First-principles data

α-quartz SiO2(0001) with 9.7 geminal silanols per nm², after adding 2.8 HF per nm², one impact of a neutral 25 eV Ar atom, incident along the normal, on a line that passes 1.49 Å from H 2.4 Å above the top and 1.65 Å from O 1.6 Å above the top, slab at 0 K, depths below the host's highest atom, negative above it by r²SCAN molecular dynamics (remark: the total energy wasn't well conserved; one trajectory, not a mean) => gain in potential energy (at 345.2 fs) 7.75 eV, gain in potential energy (at 385.7 fs) 8.46 eV
clean Al(110) surface after addition of 6.7 O/nm², recoil ejection of O from the surface, kick along the outward normal to the O atom, which has 2 O-Al bonds to the surface and is outermost, 0.90 nm² cell at 0 K, one trajectory after a recoil of 10.56 eV by r²SCAN molecular dynamics => force pulling the O back (at 4.95 fs) 6.70 eV/Å, force pulling the O back (at 10.99 fs) 6.23 eV/Å, force pulling the O back (at 19.34 fs) 3.06 eV/Å, force pulling the O back (at 28.22 fs) 1.08 eV/Å, force pulling the O back (at 40.5 fs) 0.59 eV/Å, force pulling the O back (at 54.28 fs) 0.21 eV/Å
InGaZnO4 (IGZO) (space group P2/m), Mg-F pair (Mg_Zn–F_i), with its cations ordered, net spin 2 μB at charge +1 and 1 μB at charge 0, in a metastable form at charge 0 by HISS (remark: the same atoms are lower as another defect; the spin is unsure; such values missed their lab check) => effective phonon energy (charge +1, along the +1/0 configuration coordinate) 25 meV, relaxation energy (charge 0, from the geometry of charge +1) 1.45 eV, Huang Rhys factor (charge 0, from the geometry of charge +1) 51, effective phonon energy (charge 0, along the +1/0 configuration coordinate) 25 meV, emission width at 0 K (electron capture at charge +1) 0.49 eV
second transition state in the aqueous cleavage of the Ge-N bond of GeF3-NH2 (a cluster model of the oxidised surface of a nitride of Ge) by HF2⁻, 3 further explicit waters, etchant at 1 mol/L, associative path; at this point: 2 H transfers by ωB97M-V/SMD//B3LYP-D4 => Ge-N Wiberg bond order (bond to the leaving group) 0.82, intrinsic atomic orbital charge on the central Ge 1.83 e, intrinsic atomic orbital charge on the leaving N -0.96 e
amorphous Ga2O3, O atom (bonded to 3 Ga; to 2 Ga without the defect; 2.47 Å from the defect) at interstitial H (charge -1; as H on metal; nearest metals Ga at 1.7 Å, Ga at 1.8 Å, Ga at 2.6 Å, Ga at 2.9 Å and Ga at 3.2 Å) by LAK on r²SCAN geometries (remark: such values missed their lab check; a learned potential made the glass; usually not the lowest form at this charge; the sign means little, as η is near 1) => quadrupole coupling C_Q of ¹⁷O -4.61 MHz
PbSe (lead(II) selenide) (space group Fm-3m), cleavage along the (110) plane, cut between atomic planes 2.18 Å apart, with Pb and Se outermost on both sides by r²SCAN+rVV10 on r²SCAN geometries (remark: not checked against measurements) => relaxed work of separation (both faces together, in the 1×1 cell) 1.036 J/m², rigid work of separation (both faces together, unrelaxed) 1.406 J/m², peak traction (in rigid separation, estimated at r2SCAN's peak opening) 7.46 GPa
rutile SnO2 (110) with no adsorbates, reaction Hf(NMe2)4 → Hf(NMe2)3* + NMe2* (dissociative adsorption), 1.29 nm² cell by r²SCAN+rVV10 (remark: this method missed its lab check on barriers; a higher saddle may lie on the way; an electron probably moves on adsorption; charge probably enters the slab's conduction band, so it's sensitive to the k-mesh and method; its electronic state is in doubt; sensitive to the slab's thickness; the saddle covers only a later part of the step; the surface has already gained unpaired spins) => activation barrier (from the adsorbed state) 1.02 eV
aqueous species Y(NO3)(OH)(H2O)5⁺, distorted dodecahedral, singlet, ligand bound by 2 O; ligand, in any protonation state: nitrate by B3LYP-D4/C-PCM with no outer waters => shortest bond length from Y to the ligand's O 2.506 Å, longest bond length from Y to the ligand's O 2.574 Å, bond length from Y to hydroxide 2.139 Å, shortest bond length from Y to water 2.414 Å, longest bond length from Y to water 2.431 Å
TaN(100) (cubic, clean, distorted), Mo atom (bonded to O and 4 Cl, and to N and Ta of the surface) of intact adsorbed MoOCl4, coverage 0.65 per nm² by r²SCAN on r²SCAN+rVV10 geometries (remark: the thin slab distorts; the surface is metastable, as it has a lower form; partly dissociated, with a bond stretched by over 18%; at best metastable, as a reacted form is lower) => Bader charge of Mo (ground state) 1.44 e, Bader charge of Mo (with the core hole, counting its charge) 1.06 e, adsorbate's gain of Bader electrons with the core hole (which overstates the charge transfer) 1.18
clean Ru(0001) single-crystal surface, ordered monolayer of the phosphonic acid C18H39O3P (R-PO(OH)2 → RPO3H* + ½ H2, R = octadecyl) by optB88-vdW on rev-vdW-DF2 geometries (remark: not checked against measurements; a small difference, which magnifies errors) => reaction energy per added molecule (on going from 3.17 to 3.97 per nm², negative if favourable) -4.8 eV, reaction energy per added molecule (on going from 3.97 to 4.54 per nm², negative if favourable) -4.6 eV
prereaction complex for the ligand exchange ReF6(g) + Al(C2H5)3(g) → Re(C2H5)F5(g) + Al(C2H5)2F(g), doublet by r²SCAN-D4//ωB97X-D3(BJ) (remark: not checked against measurements; strong spin-orbit coupling is left out) => enthalpy at 298 K relative to the separated reactants -50.1 kJ/mol
reaction CO* → C* + O* on Ni-terminated δ-Ni2Si(100) (axes b < a < c) precovered with 5.7 CO per nm², 1.05 nm² cell by harmonic transition-state theory on rev-vdW-DF2 (remark: this method missed its lab check on clean surfaces' barriers) => log10 of the forward rate constant in s⁻¹ (200 °C) -10.3, log10 of the forward rate constant in s⁻¹ (300 °C) -6.5, log10 of the forward rate constant in s⁻¹ (400 °C) -3.8, log10 of the backward rate constant in s⁻¹ (300 °C, per site at unit coverages) 7.4, log10 of the reaction probability per collision from the gas (300 °C, if the layer doesn't block it) -9.7
monoclinic HfO2(010) between Pt(111) electrodes, interstitial F (1.9 Å into the monoclinic HfO2(010) from the electrode's outer plane; nearest its centre are F at 0.0 Å, Hf at 2.1 Å and Hf at 2.1 Å) in a stack by PBEsol on r²SCAN geometries (remark: atoms' shifts narrowly missed their lab check; one small model of the interface) => initial-state O 1s binding-energy shift caused by the defect (one atom 2.8 Å from the defect's centre) -0.05 eV, initial-state Pt 4f binding-energy shift caused by the defect (one atom 3.1 Å from the defect's centre) -0.15 eV, initial-state Pt 4f binding-energy shift caused by the defect (one atom 3.3 Å from the defect's centre) -0.11 eV, initial-state O 1s binding-energy shift caused by the defect (one atom 3.3 Å from the defect's centre) -0.03 eV, initial-state Hf 4f binding-energy shift caused by the defect (one atom 3.3 Å from the defect's centre) 0.02 eV, initial-state Pt 4f binding-energy shift caused by the defect (one atom 3.4 Å from the defect's centre) -0.11 eV
cubic diamond (carbon), Al-Sn pair (Al_C–Sn_C), charge 0, spin 1/2, about Cs symmetry, nucleus: Al with 9 C at 1.76 to 2.25 Å and 1 Sn at 2.32 Å, part of the defect, 1.76 Å from the atom with the most spin by r²SCAN on HSE06 geometries => quadrupole coupling eQVzz/h of ²⁷Al -12.9 MHz, net spin on the atom (in its Voronoi cell) 0.018 electrons
amorphous In-Ga oxide (In:Ga = 2:1), In atom (bonded to 5 O at 2.04 to 2.16 Å), defect-free, quenched sample 3 by r2SCAN (remark: such values missed their lab check, which had only other elements; a learned potential made the glass) => quadrupole coupling C_Q of ¹¹⁵In 346 MHz, field-gradient asymmetry η 0.46
Ga-Zn-O in the amorphous phase (Ga:Zn at. ratio 5:1), Ga atom (bonded to 5 O; 3.22 Å from the defect) at an O vacancy (charge +2; the missing O was bonded to 3 Ga; nearest metals Ga at 1.7 Å, Ga at 2.4 Å, Ga at 2.7 Å, Ga at 2.9 Å and Ga at 3.2 Å) by HSE06 on r²SCAN geometries (remark: such values missed their lab check; a learned potential made the glass) => quadrupole coupling C_Q of ⁷¹Ga 15.9 MHz
Co(acac)2 adsorbed on Co/Si-terminated CoSi(100) precovered with 10.2 H per nm², 1.56 nm² cell, acac: acetylacetonate by rev-vdW-DF2 (remark: this method missed its lab check on clean surfaces) => adsorption energy (negative if bound) -1.66 eV, change in adsorption energy from the clean surface (positive if weaker) 1.24 eV
the reaction AlH(dmap)* → Al(dmap)* + H* on Al-terminated NiAl(100), dmap: 1-dimethylamino-2-propoxide by RPBE//rev-vdW-DF2 (remark: this method puts whole depositions too far uphill) => reaction energy (each species adsorbed separately) -0.11 eV
SiMe3Cl adsorbed on β-Si3N4(0001) with 6.0 Si-H and 6.0 NH per nm², coverage 0.67 per nm², intact by ωB97M-V//r²SCAN+rVV10 (remark: not checked against measurements) => adsorption energy (negative if bound) -0.56 eV
alpha-quartz germania (space group P3121, trigonal), substitutional cerium on the germanium site by DD-RSH-CAM (remark: not checked against measurements) => lowest stable charge -1 e
sapphire (aluminum oxide), Ga-Cu pair (Ga_Al–Cu_i), charge +3, spin 1, about C1 symmetry, nucleus: O with 1 Cu at 1.90 Å, 3 Al at 1.90 to 2.11 Å and 1 Ga at 2.20 Å, 1.9 Å from the atom with the most spin by HSE06 => principal ¹⁷O hyperfine value (smallest in size) -2.81 MHz, principal ¹⁷O hyperfine value (middle in size) -2.91 MHz, principal ¹⁷O hyperfine value (largest in size) -49.4 MHz, core-polarization part of the isotropic ¹⁷O hyperfine coupling 12.3 MHz
diffusion of the pair of substitutional Ti and a vacancy on Al sites along the (211) twin boundary in θ-CuAl2 by RPBE (remark: not checked against measurements; a lower path may exist) => migration barrier (along [01-1]) 1.19 eV, migration barrier (in the plane, perpendicular to [01-1]) 1.19 eV, migration barrier in the easiest direction minus the bulk's -0.14 eV, migration barrier in the easiest direction minus the bulk's, plus the segregation energy -0.44 eV
GaP (gallium(III) phosphide), Si-Te pair (Si_Ga–Te_P), in its lowest form at each charge by DD-r²SCAN (remark: the pair may not be bound; not checked against measurements) => lowest principal value of the elastic dipole (positive if it expands the crystal) (charge +2, Fermi level at the valence band top) 8.0 eV, middle principal value of the elastic dipole (positive if it expands the crystal) (charge +2, Fermi level at the valence band top) 8.0 eV, highest principal value of the elastic dipole (positive if it expands the crystal) (charge +2, Fermi level at the valence band top) 9.2 eV
RhAl (rhodium aluminide) (space group Pm-3m), S bound to the Rh vacancy, S next to 8 Al and 5 Rh by r2SCAN => Bader charge of S -1.59 e, Bader volume of S 18.9 Å³
atomic F on the stepped Rh(211) surface, 1.4 F atoms/nm², most stable site by r²SCAN+rVV10 on rescaled rev-vdW-DF2 geometries (remark: the same calculation in rev-vdW-DF2 missed its lab check on pure metals; the slab may have a lower magnetic state) => adsorption energy (F taken from gaseous HF minus ½ H2, negative if exothermic) -0.70 eV
short-circuited IrO2(100)/Pca2_1-Hf0.5Zr0.5O2(001)/IrO2(100) heterostructure with each electrode terminated by its O plane, 10 cation planes thick, ordered alloy, rutile IrO2 strained to fit the film, abrupt single-domain model, polarization counted from cubic fluorite by LDA on r²SCAN+rVV10 geometries (remark: the same calculation in HSE06 missed its lab check; the film became distorted at an interface) => electron barrier (interface that the polarization points away from) 3.11 eV, electron barrier (interface that the polarization points toward) 1.21 eV, hole barrier (interface that the polarization points away from) 0.85 eV, hole barrier (interface that the polarization points toward) 2.75 eV
adsorbate-free GaN(10-10), ordered monolayer of the carboxylic acid C5H10O2 (R-COOH → RCOO* + H*, R = butyl, H* on a surface anion), 3.04 molecules per nm², 1 per cell by BEEF-vdW on rev-vdW-DF2 geometries (remark: not checked against measurements) => reaction energy per molecule (from the uncoated surface and the gas, negative if favourable) -3.38 eV
hydroxylated monoclinic ZrO2(001) (bridging OH density 7.5 nm⁻²), band of the O-H stretch of OH bonded to two Zr (4 modes per cell), 1.1 nm² cell by rev-vdW-DF2 => mean length of the stretching bonds 0.971 Å
In-Zn-O in the amorphous phase (In:Zn at. ratio 2:1), O atom (of a hydroxyl; neighbours In at 2.17 Å (which has 6 O), In at 2.20 Å (6 O); H at 0.972 Å; 0.97 Å from the defect) at interstitial H (charge -1; as a hydroxyl; nearest metals In at 2.4 Å, In at 2.6 Å, Zn at 2.7 Å, Zn at 2.7 Å and In at 2.8 Å) by HSE06 on r²SCAN geometries (remark: such values missed their lab check; a learned potential made the glass; it may ionize in a larger cell; metals trap two of the electrons, and in HSE06 such forms are almost never as stable as charge +1) => quadrupole coupling C_Q of ¹⁷O -5.49 MHz, field-gradient asymmetry η 0.61
a-In2O3, In atom (bonded to 5 O at 2.05 to 2.28 Å) (the higher in coupling of 2 such), defect-free, quenched sample 5 by HSE06 on r²SCAN geometries (remark: such values missed their lab check, which had only other elements; a learned potential made the glass) => quadrupole coupling C_Q of ¹¹⁵In 157 MHz
AlN (aluminum nitride), Y-Zn pair (Y_Al–Zn_Al), charge -1, atom: Y with 5 N at 2.15 to 2.99 Å, part of the defect by r²SCAN ΔSCF (remark: such values missed their lab check, which had only other elements) => core-level Y 3d binding-energy shift (relative to Y on Al's site at charge 0) -0.61 eV, initial-state part of the Y 3d shift (relative to Y on Al's site at charge 0) -0.59 eV, final-state (screening) part of the Y 3d shift (relative to Y on Al's site at charge 0) -0.02 eV
In-Ga-O in the amorphous phase (In:Ga at. ratio 1:5), O atom (bonded to 1 In and 2 Ga; 2.41 Å from the defect) at interstitial H (charge -1; as H on metal; nearest metals Ga at 1.5 Å, Ga at 2.2 Å, Ga at 2.6 Å, Ga at 3.2 Å and Ga at 3.3 Å) by r2SCAN (remark: not checked against measurements; a learned potential made the glass; usually not the lowest form at this charge; without the cell's charged background, about 0.2 eV higher per unit of positive charge; with the core hole its sign may differ) => initial-state O 1s binding-energy shift (relative to its element's mean in the defect-free film) -0.92 eV, initial-state O 1s binding-energy shift (relative to the same atom without the defect) -0.18 eV